DFT results

Calculations on Ca2Pd5SnGe2 [P4/mbm] with r2SCAN yield a number of electrons in occupied 4d states per Pd atom of 9.4, an occupied Pd 4d band centre relative to EF of -3.46 eV, a number of electrons in occupied 5s states per Sn atom of 1.4, an occupied Sn 5s band centre relative to EF of -8.09 eV, a number of electrons in occupied 5p states per Sn atom of 2.8 and an occupied Sn 5p band centre relative to EF of -3.46 eV.